Computed values

| Formula | Space group | System | Functional | Remark | Result |
|---|---|---|---|---|---|
| (100) wurtzite-derived β-copper(I) gallium oxide surface | - | 13.3 Å film | BLYP | - | ionization energy 4.87 eV |
| orthorhombic titanium orthosilicate (TiSiO4) | No. 65 | - | revTPSS | doubtful: it includes the strain energy of another functional's geometry | energy of formation -2.81 eV/atom |
| δ-Ni2Al3 | No. 164 | - | r2SCAN | - | density of states within about 0.4 eV of the Fermi level 0.272 states/eV per atom |
| (110) α-zinc(II) chloride surface | - | 7.8 Å film | PBE+D3 | - | computed smallest direct gap 3.874 eV |